- In2Pd(010) surface (#70), film 4.9 angstroms in thickness: PET-OMAD-S (machine-learned potential) surface energy σ 0.88 J/m2
- Mo2N6TiZr3(100) surface (#12), film 15.5 angstroms in thickness: hybrid DFT (HSE06) (remark: doubtful: it includes the strain energy of another functional's geometry) surface energy σ 2.06 J/m2
- Bi2CaZn2(10-11) surface (#164), film 3.5 angstroms in thickness: r²SCAN+SOC surface energy σ 0.37 J/m2
- CaScPt2Al (I-4m2), (100) surface, 12.5 Å film: vdW-DF-cx (remark: doubtful: it includes the strain energy of another functional's geometry) surface energy σ 1.34 J/m2
- AsAuSn(100) surface (#5), film 6.7 angstroms in thickness: hybrid DFT (HSE06) (remark: doubtful: it includes the strain energy of another functional's geometry) surface energy σ 0.39 J/m2
- Ta8Rh (I4/mmm), (100) surface, 9.7 Å film: PET-OMat-S (machine-learned potential) surface energy σ 2.89 J/m2
- As2BaGe(110) surface (#122), film 10.5 angstroms in thickness: DFT (PBEsol) surface energy σ 0.46 J/m2
- BaPtSr(110) surface (#216), film 21.0 angstroms in thickness: r²SCAN+SOC (remark: doubtful: it includes the strain energy of another functional's geometry) surface energy σ 0.49 J/m2
- Ba6Pd2Zn(11-20) surface (#162), film 3.9 angstroms in thickness: DFT (r2SCAN) surface energy σ 0.45 J/m2
- Pb5S3Se2(100) surface (#12), film 12.2 angstroms in thickness: DFT (r2SCAN) surface energy σ 0.40 J/m2
- magnesium cyanamide (MgCN2) (#166), (10-10) facet, film 7.5 angstroms in thickness: DFT (LDA) (remark: doubtful: it includes the strain energy of another functional's geometry) surface energy σ 1.57 J/m2
- AlInO3(100) surface (#62), film 5.2 angstroms in thickness: hybrid DFT (HSE06) surface energy σ 1.33 J/m2
- ScRhCuSi2 (I-4m2), (100) surface, 7.7 Å film: DFT (r2SCAN) surface energy σ 1.82 J/m2
- GePtSb(010) surface (#14), film 6.4 angstroms in thickness: SG4 (remark: doubtful: it includes the strain energy of another functional's geometry) surface energy σ 1.11 J/m2
- Ta2WMo8 (C2/m), (001) surface, 20.5 Å film: EAM (force field) surface energy σ 2.64 J/m2
- AlCo2Ta2(100) surface (#127), film 10.2 angstroms in thickness: AM05 (remark: doubtful: it includes the strain energy of another functional's geometry) surface energy σ 3.06 J/m2